Calculated properties

WC run on orthorhombic Fe3Ni3Pd2 (space group Cmmm) finished: DOS within ~0.4 eV of E_F = 0.815 states/eV per atom, spin polarization around the Fermi energy = -57.64 %, maximum atom-resolved spin moment = 2.912 μ_B
r2SCAN run on rhombohedral IGZO (space group R3m), iridium-for-gallium substitution, 1 in 4 finished: total magnetic moment per cell = 2 μ_B